crystal; space group; theory; remark; result
MnBi₂; I4/mcm; r2SCAN meta-GGA; -; "maximum magnetic moment on an individual atom 4.10 Bohr magnetons; μ_0M_s 0.00 T; magnitude of the spin polarisation P at the Fermi energy 0.0 %; FM stabilisation energy against the most favourable competing order -11 meV per magnetic atom"
4H-SiC crystal grown in hydrogen (10^−1 bar, 1550 °C, anion share 1) with Sc incorporated at 10^16.7 cm⁻³; -; VASP (PBEsol); "hydrogen from H2 or its compound with the anion, whichever gives it the lower chemical potential; in holes, at the solubility limit"; log10 of the maximum achievable doping in cm⁻³ 14.85